Computed values

1. monoclinic P21/c HfO2 with 3.12% Sr substitution on the cation sublattice and, on the O sublattice, 1.56% charge-compensating plus 1.56% uncompensated vacancies, zero stress, one Hf31SrO62 special quasirandom structure (SQS): DFT-PBEsol (remark: not checked against measurements) shortest edge of the pseudocubic cell 5.099 Å, middle edge of the pseudocubic cell 5.189 Å, longest edge of the pseudocubic cell 5.269 Å
2. GaN, Si-for-Ga substitution adjacent to a Be-for-Ga substitution, q = 0: DFT-r2SCAN Bader charge of Ga (one atom 3.9 Å from the defect's centre) 1.61 e, Bader charge of Ga (mean over 2 atoms 4.5 Å from the defect's centre) 1.60 e, Bader charge of Ga (mean over 2 atoms 4.6 Å from the defect's centre) 1.61 e
3. gas-phase dissociative ionization e⁻ + LaCp2(SH) → LaCp2 + SH⁺ + 2 e⁻: ωB97M-V//ωB97X-D3(BJ) (remark: not checked against measurements) thermochemical threshold energy at 0 K 14.53 eV
4. BaF2(111) slab, ligand transfer F* + Hacac → acac* + HF, which hands acac to a top Ba atom (originally bonded to 7 F), in-plane supercell area: 1.48 nm2: RPBE//r²SCAN+rVV10 (remark: r2SCAN+rVV10 missed its lab check on barriers; a lower path may exist) activation barrier (from the adsorbed state) 0.94 eV, transition-state energy (relative to the separated reactants) 1.01 eV, reverse barrier (from the adsorbed products) 0.46 eV, overall barrier (largest rise from any state to a later one, desorption included) 1.03 eV
5. HBr/ZrN(100) adsorption system with a bare substrate, coverage 0.73 per nm², reacted: split into Br (on Zr) and H (on Zr), 1 Br-H bond opened: r²SCAN+rVV10 (remark: the program warned about an electronic state) nonlocal dispersion term of the adsorption energy -0.12 eV
6. β-Ga2O3 in C2/m, monoclinic, Li-for-Ga substitution, q = +1, S = 3/2, 4-fold coordinated Ga site with a mean O–Ga distance of 1.84 Å, approximate Cs symmetry: r²SCAN on HSE06 geometries (remark: the ground state is unsure) net spin on all the Ga atoms -0.06 electrons, net spin on all the Li atoms -0.01 electrons, net spin on all the O atoms 3.07 electrons
7. amorphous oxide with a metal composition of In:Ga:Zn = 2:3:1, Ga atom (bonded to 4 O; 3.14 Å from the defect) at an O vacancy holding two H (charge 0; as two H on metals; the missing O was bonded to 1 In and 2 Ga; nearest metals Ga at 1.8 Å, In at 2.2 Å, Ga at 2.4 Å, Ga at 3.4 Å and Ga at 3.8 Å): LAK on r²SCAN geometries (remark: such values missed their lab check; a learned potential made the glass) quadrupole coupling C_Q of ⁷¹Ga 9.1 MHz
8. amorphous Ga-Zn oxide (Ga:Zn = 5:1), Ga atom (bonded to 5 O at 1.83 to 2.19 Å), defect-free, quenched sample 4: DFT-r2SCAN (remark: such values missed their lab check; a learned potential made the glass) quadrupole coupling C_Q of ⁷¹Ga 19.8 MHz, field-gradient asymmetry η 0.55
9. decomposition of surface-bound CH3OH to surface-bound CH3O and H on Ru(0001) with 5.9 coadsorbed CH3 per nm², periodic surface cell of 1.02 square nanometres: optB88-vdW//rev-vdW-DF2 (remark: the same calculation in rev-vdW-DF2 missed its lab check on clean surfaces' barriers; any barrier to entering the layer is left out) energy of the transition state relative to the gas-phase reactant -0.05 eV
10. ordered Hf0.5Zr0.5O2 in Pc, monoclinic, W-for-Hf substitution adjacent to a Si-for-Hf substitution, polar orthorhombic phase, Hf and Zr in alternate (001) planes, charge +1, spin 1/2, about C1 symmetry, nucleus: Zr with 7 O at 2.05 to 2.26 Å, 3.38 Å from the atom with the most spin: PBEsol on HSE06 geometries net spin on the atom (in its Voronoi cell) 0.010 electrons
11. m-HfO2, vacancy on the O sublattice adjacent to a Nb-for-Hf substitution, most stable geometry for each charge state: DD-r²SCAN (remark: not checked against measurements) relaxation volume (charge 0) -2.5 Å³
12. gaseous Ir(dmae)2, name: bis(2-dimethylaminoethoxo)iridium: binary-encounter-Bethe (BEB) theory on G0W0 levels//ωB97X-D3(BJ) (remark: not checked against measurements) electron-impact ionization rate coefficient (Maxwellian electrons, kT = 2 eV) 3.5e-15 m³/s, electron-impact ionization rate coefficient (Maxwellian electrons, kT = 3 eV) 1.7e-14 m³/s, electron-impact ionization rate coefficient (Maxwellian electrons, kT = 5 eV) 7.9e-14 m³/s, electron-impact ionization rate coefficient (Maxwellian electrons, kT = 10 eV) 3.3e-13 m³/s
13. InAl3P4 in P-43m, Mo on Al's site, an ordered alloy: DFT-HSE06 emission width at 300 K (hole capture at charge 0) 0.28 eV
14. Al0.25Ga0.75N grown pseudomorphically on GaN(0001), N atom (bonded to 1 Al at 1.89 Å and 3 Ga at 1.95 to 1.96 Å; 3.2 Å from the defect's centre; 1.0 Å into the Al0.25Ga0.75N from the interface at the Ga face (0001) of GaN) at an N vacancy (charge 0; spin moment 1 μB; 1.6 Å into the GaN from the interface at the Ga face (0001) of GaN) in a stack: PBEsol ΔSCF on HSE06 geometries (remark: atoms' shifts narrowly missed their lab check; one small model of the interface; the alloy is an ordered stand-in; the mean of any spin-split line; includes this model's interface dipole) core-level N 1s binding-energy shift (relative to the mean line inside the GaN without the defect) -0.20 eV
15. dried amorphous SiO2 surface with strained, exposed Si and a free OH density of 1.4 nm⁻², N atom (bonded to 2 C and Zr, and to Si of the surface; one of 2 alike) of intact adsorbed ZrCp(NMe2)3, 0.69 nm⁻² coverage: PBEsol ΔSCF on r²SCAN+rVV10 geometries (remark: not checked against measurements; one small patch, and a learned potential made the glass; the surface is metastable, as it has a lower form; partly dissociated, with a bond stretched by over 18%; at best metastable, as a reacted form is lower) core-level N 1s binding-energy shift (relative to N bonded to 2 C and Zr in gaseous ZrCp(NMe2)3, a mean over 3 such atoms) 2.16 eV
16. adsorbed Pb monomer on Si(100)-(2×1) with one H at each end of every surface dimer: r²SCAN+rVV10 distance to the nearest Si atom (at its lowest site) 2.70 Å, height above the clean surface's outermost atom (at its lowest site) 0.54 Å, Bader charge (at its lowest site) 0.38 e, magnitude of its Hirshfeld spin moment (at its lowest site) 0.00 μB
17. amorphous indium-zinc oxide (1:1 In:Zn), In atom (bonded to 4 O; to 5 O without the defect; 2.40 Å from the defect) at an O vacancy holding one H (charge -1; as H on metal; the missing O was bonded to 1 In and 2 Zn; nearest metals Zn at 1.8 Å, In at 2.4 Å, Zn at 2.4 Å, In at 3.4 Å and Zn at 3.7 Å): DFT-r2SCAN (remark: not checked against measurements; a learned potential made the glass; it may ionize in a larger cell; metals trap two of the electrons, and in HSE06 such forms are almost never as stable as charge +1; without the cell's charged background, about 0.2 eV higher per unit of positive charge; with the core hole its sign may differ) initial-state In 1s binding-energy shift (relative to its element's mean in the defect-free film) 0.11 eV, initial-state In 1s binding-energy shift (relative to the same atom without the defect) 0.26 eV
18. amorphous indium-gallium oxide (2:1 In:Ga), O atom (bonded to 2 In and 1 Ga at 1.84 to 2.18 Å), quenched sample no. 6, free of defects: DFT-r2SCAN (remark: such values missed their lab check; a learned potential made the glass; the sign means little, as η is near 1) quadrupole coupling C_Q of ¹⁷O -3.92 MHz, field-gradient asymmetry η 0.98
19. α-Al2O3 in R-3c, rhombohedral, Si-for-Al substitution adjacent to a Hf-for-Al substitution, q = 0: DFT-r2SCAN Bader charge of O (mean over 3 atoms 1.9 Å from the defect's centre) -1.52 e, Bader charge of O (mean over 3 atoms 2.5 Å from the defect's centre) -1.68 e, Bader charge of Al (mean over 2 atoms 2.9 Å from the defect's centre) 2.51 e, Bader charge of O (mean over 3 atoms 3.1 Å from the defect's centre) -1.60 e, Bader charge of Al (mean over 3 atoms 3.1 Å from the defect's centre) 2.50 e
20. cubic BN in F-43m, cubic, Co-for-B substitution, +1 charge state, S = 1/2, symmetry close to Cs: PBEsol on HSE06 geometries net spin on all the B atoms 0.05 electrons, net spin on all the Co atoms 0.64 electrons, net spin on all the N atoms 0.31 electrons
21. OH⁻-mediated Si–N bond breaking with N(CH3)4⁺ participation in the SiCN model compound Si(CH2SiH3)(OH)2-NHSiH3 in water, microsolvated by 3 additional H2O, c(preassociated etchant) = 1 mol/L, competing associative path, not the lowest path found: r²SCAN-D4/SMD//B3LYP-D4 (remark: this method missed its lab check; ωB97M-V's Si-N barriers are far below those from measured etch rates) Gibbs energy barrier at 25 °C (largest rise from the reactants or any minimum reached first) 66.8 kJ/mol
22. reaction AlH3(N(CH3)3)* → AlH2(N(CH3)3)* + H* on Al-terminated Al3Ta(110) precovered with 3.6 N(CH3)2 per nm², periodic surface cell of 1.4 square nanometres: r²SCAN+rVV10//rev-vdW-DF2 (remark: the same calculation in rev-vdW-DF2 missed its lab check on clean surfaces' barriers; the layer rearranges into a higher form than its reference, and a lower one may exist; any barrier to entering the layer is left out; only an estimate, as no saddle converged; the top lies below the separated reactants or products) energy of the transition state relative to the gas-phase reactant -0.82 eV
23. C on O's site with added H near the interface of amorphous Al2O3 on amorphous InGaZn4O7, 1.9 Å into the amorphous InGaZn4O7 from interface 1: DFT-HSE06 (remark: one site in one model; the passivant doesn't stay bonded at the defect; this method missed its lab check) isotropic C-13 hyperfine coupling of the atom with the most spin (charge state +4) -26.4 MHz
24. AlN, vacancy on the Al sublattice adjacent to a Ga-for-Al substitution, net spin moment: 2 μB for charge -1, 1 μB for charge -2: DFT-r2SCAN mass-weighted displacement ΔQ between the charge states (-1/-2) 1.04 amu^½ Å, largest displacement of an atom between the charge states (-1/-2) 0.10 Å